According to r2SCAN, silver scandium telluride (AgSc2Te3) (space group #12) has a mean atomic volume of 26.4 Å³ per atom.

According to r2SCAN, Li2CuPO4 (space group #31) has a mean atomic volume of 10.1 Å³ per atom.